Crystal, Space group, Case, Method, Result
TaMoSe4, "Cm, #8", "2D sheet, 2 layers", r2SCAN+D3(BJ), D(E) averaged from about 0.2 eV below to about 0.2 eV above EF 0.520 states/eV per atom
ordered NaBiS1.5Te0.5, "Cm, #8", "(010) slab, 8.3 Å film", LDA, electron affinity (EA) 3.53 eV
SnGe2SeTe2, "Cm, #8", "(010) slab, 10.4 Å film", LDA, electron affinity (EA) 4.23 eV
CaGa2P2, P63/mmc, "(11-20) surface, 3.9 Å film", PBE+D3, valence band maximum below the vacuum level 3.83 eV